DFT results

HSE06-D3(BJ) on r2SCAN+rVV10 geometries gives a bilayer of MoSSe (S-Mo-Se from the bottom) on MoSe2 in AbA BcB stacking (sites lettered from the bottom, anions in capitals, strained to a common lattice) (remark: not checked against measurements) a dipole potential step (upper vacuum relative to lower vacuum) of 650.1 mV.
PBE0-D3(BJ)//ωB97X-D3(BJ) gives the gas-phase dissociation GeCl(OEt) → GeCl + OEt (remark: not checked against measurements; a structure keeps a stray imaginary mode) a dissociation energy at 0 K of 3.73 eV.
ωB97M-V/SMD//B3LYP-D4 gives the aqueous cleavage of the In-O bond of In(OH)2(H2O)-OZn(OH)(H2O)2 (a cluster model of an oxide of In, Ga, Zn or Sn, such as IGZO or ITO) by HF with H3O⁺ (explicit solvation by 3 extra waters, 1 molar etchant in preassociated form, bond from metal to entering group formed first) (remark: this method missed its lab check; includes the metal's uptake of water; the metal may hold too few waters; forms with a further bridge, which can be much lower, were left out) an Eel(product complex) − Eel(separated reactants) of -166.7 kJ/mol.
transition-state theory on r2SCAN+rVV10 gives the reaction Cl* + H* → HCl(g) (recombinative desorption) at the two atoms of one dimer (Ge-Cl and Ge-H) on pseudomorphic Ge₀.₈₇₅Sn₀.₁₂₅(001)-2×1 on the Ge lattice (−1.9% strain), with co-adsorbed H on sites surrounding the reaction site (2.56 nm² supercell) (remark: this method missed its lab check on barriers; one random arrangement of the alloy; the products lie above the transition state) a decadic logarithm of the kinetic constant for passing over the barrier, k in s⁻¹, at 300 °C of -1.9, a decadic logarithm of the kinetic constant for passing over the barrier, k in s⁻¹, at 400 °C of 0.4 and a decadic logarithm of the kinetic constant for passing over the barrier, k in s⁻¹, at 500 °C of 2.1.
RPBE//rev-vdW-DF2 gives Mo(321) with adsorbed CH₃CH₂C(O)CCCHCHC (remark: the same calculation in rev-vdW-DF2 missed its lab check) a ΔEf (vs. CH₄(g), H₂O(g), H₂(g)) of 8.15 eV.
DFT (r2SCAN) predicts that an O atom (bonded to 2 Ga and 2 Zn; 2.35 Å from the defect) at interstitial H (charge -1; as H on metal; nearest metals Ga at 1.7 Å, Ga at 1.8 Å, In at 2.7 Å, Zn at 3.0 Å and Ga at 3.3 Å) in In-Ga-Zn oxide (amorphous, 2:1:2 metal atomic ratio) (remark: such values missed their lab check; a learned potential made the glass; usually not the lowest form at this charge) has a ¹⁷O quadrupolar coupling constant C_Q of -1.52 MHz and a quadrupolar asymmetry of 0.21.
scalar-relativistic r2SCAN predicts that an isolated neutral W–Os atom pair (lowest state found, impact parameter b = 0, vs. Ecm) (remark: not checked against measurements) has a r_min at 300 eV of 0.984 angstrom, a r_min at 1000 eV of 0.761 angstrom and a r_min at 3000 eV of 0.580 angstrom.
rev-vdW-DF2//r2SCAN+rVV10 predicts that the reaction Hf(CH3)* + Cl* + CH4(g) → Hf(CH3)2* + HCl(g) at a top Hf atom (originally bonded to 4 O and 3 Cl) on chlorinated monoclinic HfO2(-111), with 9.2 Cl per nm² (1.31 nm² cell) (remark: not checked against measurements; includes the strain of a crowded layer; may include a rearrangement of the surface) has a reaction energy for uptake of the ligand of 2.12 eV.
r2SCAN+rVV10 gives 3-atom Cu cluster on clean Ge(100), p(2×2) asymmetric-dimer reconstruction (lowest in energy among the flat-lying isomers) a smallest Cu-Cu separation within the cluster of 2.39 angstrom, a minimum distance to surface Ge atoms of 2.36 angstrom, a sum of the Bader charges of the cluster atoms of 0.29 e, a ms of the cluster (Hirshfeld, net) of 0.0 μ_B and a cluster–support adhesion energy, E_adh (gas-phase cluster fixed in the adsorbed geometry as reference, positive for binding) of 6.00 eV.
DFT (r2SCAN) gives an O atom (bonded to 1 In and 2 Ga at 1.81 to 2.06 Å) in glassy InGaZnO₄ (undefected host, quenched structure no. 4) (remark: such values missed their lab check; a learned potential made the glass) a ¹⁷O quadrupolar coupling constant C_Q of 5.23 MHz and a quadrupolar asymmetry of 0.13.
r2SCAN with HSE06 band edges predicts that the La_Ti defect in rutile (TiO₂) (remark: less sure for a partly filled d or f shell; the host's gap is unsure; this method missed its lab check) has a transition level (+1/-1) above Ev of 0.79 eV and a transition level (+1/-1) below Ec of 2.59 eV.
r2SCAN+rVV10 predicts that a shorted capacitor of tetragonal (P4mm) BaTiO3 (001) between RuO2-ended SrRuO3(001) electrodes (17 cation planes thick, ending in BaO, cubic perovskite SrRuO3 strained to fit the film, abrupt single-domain model, with La in place of all the outermost cations at its top interface, polarized away from the top interface) (remark: not checked against measurements; sensitive to spin; a band edge is near the Fermi level in r2SCAN+rVV10, so carriers may spill into the film; sensitive to spin in the reference capacitor) has a change in conduction band offset at the top electrode relative to the stoichiometric interface of -0.70 eV.
ωB97X-D3(BJ) gives gaseous RuO(OH) (name: hydroxooxoruthenium) (remark: a ground state's spin is unsure) a shortest distance from the central ruthenium atom to a ligand oxygen atom of 1.618 angstrom, a maximum centre-to-ligand Ru–O distance of 1.825 angstrom and an O–Ru–O angle of 159 deg.
harmonic transition-state theory on RPBE//rev-vdW-DF2 predicts that O₂* → 2 O* on C₂H₅-precovered Ru(0001) (2.9 C₂H₅/nm²) (supercell area of 1.02 nm²) (remark: the layer rearranges into a higher form than its reference, and a lower one may exist; the search may have missed a lower arrangement of the layer; no saddle, as the path falls straight to the products) has a log10 of the reverse rate coefficient in s⁻¹ per surface site at 300 °C, for unit coverages of the reacting species of -19.6.
PBE0-D3(BJ)//ωB97X-D3(BJ) gives the dissociative attachment process e + FNO → O + NF⁻ in the gas phase (remark: not checked against measurements) a 0 K thermochemical limit for the reaction of 5.52 eV.
hybrid DFT (HSE06) predicts that the Pᵢ defect in zinc-blende GaP (F4̄3m, #216) (charge 0, spin 1/2, about Cs symmetry, nucleus: P with 4 Ga at 2.33 to 2.37 Å, 4.66 Å from the atom with the most spin, mean of 2 alike) (remark: the isotropic part lacks core polarization) has a ³¹P principal hyperfine coupling constant (smallest in magnitude) of 65.3 MHz, a ³¹P hyperfine parameter Ayy (principal value of intermediate magnitude) of 65.9 MHz and a ³¹P principal hyperfine coupling constant (largest in magnitude) of 96.2 MHz.
r2SCAN+rVV10 predicts that a surface W atom (bonded to 10 W, and to 2 C and Ru of the adsorbate; 0.1 Å above the adsorbate-free surface's top heavy atom) beside intact adsorbed Ru(EtCp)2 on uncovered (110) face of tungsten (surface concentration Γ = 0.88 nm⁻²) (remark: partly dissociated, with a bond stretched by over 18%) has a smallest bonded W–W distance of 2.75 angstrom, a largest bond length d(W–W) of 3.21 angstrom, a minimum W–C bond distance to the adsorbed species of 2.41 angstrom, a longest surface–adsorbate W–C bond of 2.47 angstrom and a substrate–adsorbate bond distance d(W–Ru) of 2.87 angstrom.
hybrid DFT (HSE06) predicts that the V_Si-O_C associate in zinc-blende SiC (3C polytype, charge -1, spin 1/2, about Cs symmetry, nucleus: O with 3 Si at 1.83 Å, part of the defect, 3.5 Å from the atom with the most spin) has a ¹⁷O A-tensor eigenvalue of smallest magnitude of 2.19 MHz, an oxygen-17 hyperfine interaction tensor eigenvalue with the middle absolute value of 3.00 MHz, an oxygen-17 hyperfine interaction tensor eigenvalue farthest from zero of 3.18 MHz and a core contribution to the ¹⁷O Fermi contact term of 0.14 MHz.
HSE06 ΔSCF on r2SCAN+rVV10 geometries gives a C atom (in C3H7Cl2Si; bonded to 3 H and C) of the adsorbed product of the step O-H* + Si(nPr)Cl3 → O-Si(nPr)Cl2* + HCl on hydroxylated α-Al2O3(0001), with 15.3 bridging OH per nm² (coverage 0.73 per nm²) (remark: its lab check passed, but had no case like this; the product may have lower forms) a binding energy Eb of the carbon 1s level with respect to the vacuum level of the surface without adsorbates (calibrated to one measured line) of 289.05 eV.
PBE0-D3(BJ) gives the gas-phase reaction ZrCl3(dmp) → ZrCl3 + dmp (dmp: 3-dimethylaminopropyl) a r(Zr-C), leaving ligand, reactant geometry of 2.228 angstrom, a r(Zr-N), leaving ligand, reactant geometry of 2.436 angstrom, a total Wiberg-Mayer bond order to the dissociating ligand of 1.16, a q_Bader(leaving ligand) in the reactant of -0.39 e and an electronic dissociation energy with fragments kept at their geometries in the reactant of 460 kJ/mol.
DFT (r2SCAN) gives an O atom (bonded to 3 In; 2.99 Å from the defect) at interstitial H (charge -1; as a hydroxyl; nearest metals In at 2.5 Å, In at 2.6 Å, In at 2.6 Å, In at 2.7 Å and In at 3.0 Å) in amorphous ternary oxide containing indium and zinc in a mole ratio of 5 to 1 (remark: not checked against measurements; a learned potential made the glass; it may ionize in a larger cell; metals trap two of the electrons, and in HSE06 such forms are almost never as stable as charge +1; includes a lasting rearrangement of the glass; without the cell's charged background, about 0.2 eV higher per unit of positive charge; with the core hole its sign may differ) an O 1s binding energy shift in the initial-state approximation, relative to the O mean in the pristine film of 0.01 eV and an initial-state ΔBE(O 1s) vs. the same atom without the defect of -0.02 eV.
r2SCAN on HSE06 geometries predicts that F on O's site next to Ge on Si's site in α-quartz SiO2 (P3221) (charge 0, spin 1/2, about C1 symmetry, nucleus: O with 2 Si at 1.61 to 1.62 Å, 2.8 Å from the atom with the most spin) has an electric quadrupole interaction constant eQV_zz/h of O-17 of -5.22 MHz and a spin-up minus spin-down electron count in the atom's Voronoi cell of 0.079 electrons.
B2GP-PLYP-D3(BJ)//ωB97X-D3(BJ) predicts that the gas-phase dissociative ionization e⁻ + AlMe3(AsH3) → AlMe3 + AsH3⁺ + 2 e⁻ (remark: not checked against measurements) has a 0 K thermochemical limit for the reaction of 10.02 eV.
rev-vdW-DF2 gives the decomposition of an adsorbed C6 chain to adsorbed CCCC and adsorbed C2 on NiSi(111) with mixed Ni/Si termination (chain-C6: a chain of bare carbon atoms) (remark: not checked against measurements; the surface itself rearranges) an energy change of the surface reaction, each species adsorbed on its own of -0.39 eV.